{"compound": "reaction Rh(C2H4)2(Cp)* → Rh(C2H4)(Cp)* + C2H4* on Rh(111) precovered with 5.1 H per nm²", "system": "1.57 nm² cell", "method": "r2SCAN+rVV10//rev-vdW-DF2", "remark": "the same calculation in rev-vdW-DF2 missed its lab check on clean surfaces' barriers; a lower path, on which other bonds change too, may exist; any barrier to entering the layer is left out; only an estimate, as no saddle converged; the slab's lower magnetic state isn't used", "transition-state energy relative to the gas-phase reactant [eV]": -0.42}
{"compound": "the reaction NH3* → NH2* + H* on Mo(110) precovered with 8.0 O per nm²", "system": "1.12 nm² cell", "method": "optB88-vdW//rev-vdW-DF2", "remark": "the same calculation in rev-vdW-DF2 missed its lab check on clean surfaces' barriers; any barrier to entering the layer is left out", "transition-state energy relative to the gas-phase reactant [eV]": -0.14}
{"compound": "SiH4* dissociation to SiH3* + H* over Cl-precovered (7.3 nm⁻²), Si-terminated C54-TiSi2(111)", "system": "1.36 nm² cell", "method": "RPBE//rev-vdW-DF2", "remark": "the layer has a lower arrangement that the search missed; the surface itself rearranges; counts from the reactant's rearranged layer; the top may be too high, as its layer is in a higher form than the reactant's; may include a further rebuilding of the surface; any barrier to entering the layer is left out", "transition-state energy relative to the gas-phase reactant [eV]": 1.15}
{"compound": "reaction Ir(EtCp)(cod)* → Ir(cyclo[CCH2CH2CHCHCH2CH2CH])(EtCp)* + H* on Ir(111) precovered with 5.0 O per nm²", "system": "1.61 nm² cell, cod: 1,5-cyclooctadiene", "method": "r2SCAN+rVV10//rev-vdW-DF2", "remark": "the same calculation in rev-vdW-DF2 missed its lab check on clean surfaces' barriers; the barrier may be too high, as the path starts above the reactants' lowest state; any barrier to entering the layer is left out", "transition-state energy relative to the gas-phase reactant [eV]": -1.03}
{"compound": "reaction HiPr-amd* → iPr-amd* + H* on Co/Si-terminated CoSi(100)", "system": "HiPr-amd: N,N'-diisopropylacetamidine, iPr-amd: N,N'-diisopropylacetamidinate", "method": "RPBE//rev-vdW-DF2", "transition-state energy relative to the gas-phase reactant [eV]": 0.56}
{"compound": "MoOCl4* dissociation to MoCl4* + O* over O-precovered (12.1 nm⁻²), Si-terminated tetragonal MoSi2(112)", "system": "1.24 nm² cell", "method": "rev-vdW-DF2", "remark": "this method missed its lab check on clean surfaces' barriers; the layer has a lower arrangement that the search missed; the barrier may be too high, as the path starts above the reactants' lowest state; the surface itself rearranges; may include a further rebuilding of the surface", "transition-state energy relative to the gas-phase reactant [eV]": 0.73}
{"compound": "the reaction Al(CH3)2Cl* → Al(CH3)2* + Cl* on Al-terminated θ-CuAl2(001) precovered with 2.2 acac per nm²", "system": "1.83 nm² cell, acac: acetylacetonate", "method": "RPBE//rev-vdW-DF2", "remark": "the layer has a lower arrangement that the search missed; the saddle has no imaginary mode on a rigid slab; the surface itself rearranges; any barrier to entering the layer is left out", "transition-state energy relative to the gas-phase reactant [eV]": 1.10}
{"compound": "reaction Ni(iPr-dad)2* → Ni(CH3CH(CH3)NCHCHNC(CH3)CH3)(iPr-dad)* + H* on Ni/Si-terminated NiSi(111) precovered with 13.0 Si per nm²", "system": "1.54 nm² cell, iPr-dad: 1,4-diisopropyl-1,4-diazabutadiene", "method": "RPBE//rev-vdW-DF2", "remark": "the search may have missed a lower arrangement of the layer", "transition-state energy relative to the gas-phase reactant [eV]": 1.53}
{"compound": "reaction RuCp2* → Ru(cyclo[CCHCHCHCH])(Cp)* + H* on Ru(0001) precovered with 3.8 NH per nm²", "system": "1.59 nm² cell", "method": "rev-vdW-DF2", "remark": "this method missed its lab check on clean surfaces' barriers; any barrier to entering the layer is left out", "transition-state energy relative to the gas-phase reactant [eV]": -0.33}
{"compound": "dissociation of adsorbed SiF3CH3 into adsorbed SiF2CH3 and an adsorbed F atom on Si-terminated PtSi(011) (axes b < a < c)", "method": "RPBE//rev-vdW-DF2", "transition-state energy relative to the gas-phase reactant [eV]": 1.30}
{"compound": "SiBr2I2* → SiBrI2* + Br* on Si-terminated TiSi(210) (b < c < a)", "method": "r2SCAN+rVV10//rev-vdW-DF2", "remark": "the same calculation in rev-vdW-DF2 missed its lab check; an earlier saddle may be higher; it probably has a faster way to split; the saddle is mainly another motion than the bond's breaking", "transition-state energy relative to the gas-phase reactant [eV]": -1.91}
{"compound": "reaction SiI3CH3* → SiI2CH3* + I* on Si-terminated ZrSi2(021) (axes c < a < b)", "method": "RPBE//rev-vdW-DF2", "remark": "the top lies below the separated reactants or products", "transition-state energy relative to the gas-phase reactant [eV]": 0.58}
{"compound": "splitting of chemisorbed SiBrCl3 into adsorbed SiBrCl2 and a chlorine adatom on Si-terminated Mo3Si(110)", "method": "rev-vdW-DF2", "remark": "this method missed its lab check; DFT didn't follow the whole path", "transition-state energy relative to the gas-phase reactant [eV]": -0.34}
{"compound": "H2O2* → OOH* + H* on W(110)", "method": "RPBE//rev-vdW-DF2", "remark": "probably too high; only an estimate, as no saddle converged; a reactant or product has no intact minimum", "transition-state energy relative to the gas-phase reactant [eV]": -0.76}
{"compound": "reaction CO2* → CO* + O* on Al-terminated RuAl(100) precovered with 16.7 O per nm²", "system": "1.07 nm² cell", "method": "r2SCAN+rVV10//rev-vdW-DF2", "remark": "the same calculation in rev-vdW-DF2 missed its lab check on clean surfaces' barriers; the layer has a lower arrangement that the search missed; the surface itself rearranges; the layer rearranges into a lower form than its reference; a reactant or product has no intact minimum", "transition-state energy relative to the gas-phase reactant [eV]": -1.88, "TS energy shift, covered minus clean surface, gas-referenced [eV]": -1.28}
{"compound": "Ni(acac)2(ad) → Ni(CH3C(O)CHC(CH2)O)(acac)(ad) + H(ad) on the (111) face of nickel", "system": "acac: acetylacetonate", "method": "r2SCAN+rVV10//rev-vdW-DF2", "remark": "the same calculation in rev-vdW-DF2 missed its lab check", "transition-state energy relative to the gas-phase reactant [eV]": -2.76}
{"compound": "reaction Ni(CH2CHCH2)(Cp)* → Ni(CH2CHCH2)* + (Cp)* on Al/Ni-terminated NiAl(110) precovered with 2.1 CH2CHCH2 per nm²", "system": "0.94 nm² cell", "method": "RPBE//rev-vdW-DF2", "remark": "a lower path may have been missed; DFT didn't follow the whole path", "transition-state energy relative to the gas-phase reactant [eV]": 1.88}
{"compound": "the reaction SiI2* → SiI* + I* on Si-terminated tetragonal WSi2(112)", "method": "r2SCAN+rVV10//rev-vdW-DF2", "remark": "the same calculation in rev-vdW-DF2 missed its lab check; the saddle is mainly another motion than the bond's breaking", "transition-state energy relative to the gas-phase reactant [eV]": -2.74}
{"compound": "*SiH3F → *SiH2F + *H on the Si/Ti-terminated Ti5Si3(0001) facet", "method": "RPBE//rev-vdW-DF2", "remark": "the saddle has no imaginary mode on a rigid slab; its magnetic state may differ from rev-vdW-DF2's; the program warned about an electronic state; the barrier may be too low, as DFT didn't follow the whole path; it probably has a faster way to split; the saddle is mainly another motion than the bond's breaking", "transition-state energy relative to the gas-phase reactant [eV]": -1.19}
{"compound": "splitting of chemisorbed TaCl3 into adsorbed TaCl2 and a chlorine adatom on Si-terminated TaSi2(10-12)", "method": "RPBE//rev-vdW-DF2", "remark": "may be bound too weakly, as this method favours another spin; the saddle is mainly another motion than the bond's breaking", "transition-state energy relative to the gas-phase reactant [eV]": -2.63}
{"compound": "decomposition of adsorbed AlCp(CH3CH(CH2)CH3)2 to adsorbed AlCp(CH3CH(CH2)CH3) and adsorbed CH3CH(CH2)CH3 on the Al/Sc-terminated (111) surface of Al3Sc", "method": "RPBE//rev-vdW-DF2", "transition-state energy relative to the gas-phase reactant [eV]": 1.02}
{"compound": "SiClF3* dissociation to SiF3* + Cl* over the Ru/Si-terminated CsCl-type RuSi(110) slab", "method": "RPBE//rev-vdW-DF2", "transition-state energy relative to the gas-phase reactant [eV]": 1.18}
{"compound": "the reaction Al(CH3CH(CH2)CH3)2Cl* → Al(CH3CH(CH2)CH3)Cl* + CH3CH(CH2)CH3* on Al/Rh-terminated RhAl(110)", "method": "optB88-vdW//rev-vdW-DF2", "remark": "the same calculation in rev-vdW-DF2 missed its lab check", "transition-state energy relative to the gas-phase reactant [eV]": -1.65}
{"compound": "dissociation of SiCl3N(C(CH3)(NCH3))(CH3)* into SiCl2N(C(CH3)(NCH3))(CH3)* and Cl* on Si-terminated IrSi(011) (b < a < c setting)", "method": "rev-vdW-DF2", "remark": "this method missed its lab check; DFT didn't follow the whole path", "transition-state energy relative to the gas-phase reactant [eV]": -0.95}
{"compound": "*CH3CH(CH3)CH3 → *CH3C(CH3)CH3 + *H on the N/Ti-terminated TiN(100) facet", "method": "RPBE//rev-vdW-DF2", "transition-state energy relative to the gas-phase reactant [eV]": 2.25}
{"compound": "decomposition of adsorbed SiCl3N(C(CH3)(NCH(CH3)2))(CH(CH3)2) to adsorbed N,N'-diisopropylacetamidinate and adsorbed SiCl3 on the silicon-terminated (111) surface of CoSi2", "system": "iPr-amd: N,N'-diisopropylacetamidinate", "method": "r2SCAN+rVV10//rev-vdW-DF2", "remark": "the same calculation in rev-vdW-DF2 missed its lab check; a lower path, on which other bonds change too, may exist", "transition-state energy relative to the gas-phase reactant [eV]": 2.07}
{"compound": "*AlH2(CH2CHCH2) → *AlH(CH2CHCH2) + *H on the Al/Ir-terminated IrAl(110) facet", "method": "RPBE//rev-vdW-DF2", "remark": "the top lies below the separated reactants or products", "transition-state energy relative to the gas-phase reactant [eV]": -2.85}
{"compound": "SiHCl3* → SiCl3* + H* on Co(0001)", "method": "RPBE//rev-vdW-DF2", "remark": "the path may rise further; it probably has a faster way to split; only an estimate, as no saddle converged; further bonds break past the saddle", "transition-state energy relative to the gas-phase reactant [eV]": 1.28}